Computed values

## bare monoclinic HfO2(-111), C atom (in C2H6N; bonded to 3 H and N; one of 2 alike) of the adsorbed product of the step ZrCp(NMe2)3 → Zr(C5H5)(NMe2)2* + NMe2*, coverage 0.76 per nm²
HSE06 ΔSCF on r2SCAN+rVV10 geometries results
remark: not checked against measurements; the product may have lower forms
XPS chemical shift of C 1s relative to carbon bonded to 3 H and N in gaseous cyclopentadienyl tris(dimethylamino)zirconium: -0.50 eV

## bare β-Si3N4(0001), C atom (bonded to 3 H and N; one of 4 alike) of intact adsorbed SiMe2(NMe2)2, coverage 0.67 per nm²
r2SCAN ΔSCF on r2SCAN+rVV10 geometries results
remark: not checked against measurements; the surface is metastable, as it has a lower form; at best metastable, as a reacted form is lower
C 1s core-level shift with respect to C bound to 3 H and N in gaseous bis(dimethylamino)dimethylsilane: 0.18 eV
C 1s BE shift (initial-state only, vs. C bound to 3 H and N in (Me2N)2SiMe2 gas): 1.47 eV
final-state term of the C 1s CLS vs C bonded to 3 H and N in SiMe2(NMe2)2(g): -1.29 eV

## α-quartz SiO2(0001) with 9.7 geminal silanols per nm², C atom (in C4H12N, which has no bond to the surface; bonded to 2 H, N and C; one of 2 alike) of reacted HNEt2 (turned into C4H12N (with H from the slab, with no bond to the surface)), coverage 0.70 per nm²
r2SCAN ΔSCF on r2SCAN+rVV10 geometries results
remark: not checked against measurements; other products may be lower
core-level C 1s binding-energy shift (relative to C bonded to 2 H, N and C in gaseous HNEt2): 1.20 eV
initial-state part of the C 1s shift (relative to C bonded to 2 H, N and C in gaseous HNEt2): 1.87 eV
final-state (screening) part of the C 1s shift (relative to C bonded to 2 H, N and C in gaseous HNEt2): -0.67 eV

## pristine am-Al2O3 surface, C atom (bonded to 3 H and Ga; one of 2 alike) of intact adsorbed GaMe3, θ = 0.90 nm⁻²
r2SCAN ΔSCF on r2SCAN+rVV10 geometries results
remark: not checked against measurements; one small patch, and a learned potential made the glass; partly dissociated, with a bond stretched by over 18%; at best metastable, as a reacted form is lower
C 1s binding energy shift with respect to C bound to 3 H and one Ga in gaseous trimethylgallium: 0.11 eV
carbon 1s initial-state core-level shift relative to C bonded to 3 H and Ga in gaseous GaMe3: 0.84 eV
ΔEFS for C 1s relative to C bonded to 3 H and Ga in gaseous GaMe3: -0.73 eV